Computed values

CuAu-I ordered In0.5Ga0.5As in P-4m2, #115, gallium-on-arsenic antisite (Ga_As), alternating In and Ga (001) planes (real alloy largely random), charge state 0; r2SCAN; Bader charge of Ga (one atom 0.0 Å from the defect's centre): -0.05 e; Bader charge of Ga (mean over 2 atoms 2.4 Å from the defect's centre): 0.47 e; Bader charge of In (mean over 2 atoms 2.7 Å from the defect's centre): 0.54 e; Bader charge of As (mean over 6 atoms 3.9 Å from the defect's centre): -0.68 e; Bader charge of As (mean over 2 atoms 4.2 Å from the defect's centre): -0.69 e; Bader charge of In (mean over 2 atoms 4.5 Å from the defect's centre): 0.71 e
diamond cubic Si, vacancy neighboring the vacancy (Vac_Si–Vac_Si), total spin moment of 1 μB in the +1 charge state and 0 μB in the 0 charge state; HISS (remark: may be a broken-symmetry spin state; such barriers missed their lab check, and real ones can be far lower); classical capture barrier from the configuration-coordinate curves (hole capture at charge 0): 1.00 eV; Marcus capture barrier (hole capture at charge 0): 0.03 eV
bixbyite In2O3, indium-site gallium neighboring a native oxygen interstitial (Ga_In–O_i), charge 0, on the In site with 6 O at 2.13 to 2.23 Å, atom: Ga with 6 O at 1.91 to 2.24 Å, part of the defect; HSE06 ΔSCF on r2SCAN geometries (remark: such values missed their lab check, which had only other elements); core-level Ga 2p binding-energy shift (relative to Ga on In's site at charge 0): -0.08 eV
C15 Cu2Mg; TASK (remark: not checked against measurements); product ρλ of resistivity and mean free path (constant mean free path): 7.92 ×10⁻¹⁶ Ω m²